We ran DFT (r2SCAN) on O diffusion along the Σ13 (431)[-111] symmetric tilt grain boundary in fcc Cu (remark: this method missed its lab check) and found that its ΔE$_{seg}$ (reference: most stable solute site in bulk Cu, negative = segregation favored) is -1.21 eV.
When Cl migration along the coincidence-lattice interface of Cu(111) with Si-terminated 3C-SiC(111) (13:9 supercell match, relative rotation 13.9°, with the strain (-1.4% and -1.4%) applied to SiC) is calculated with DFT (r2SCAN) (remark: this method missed its lab check; an idealized interface), the ΔE$_{seg}$ (reference: most stable solute site in bulk Cu, negative = segregation favored) is -1.56 eV.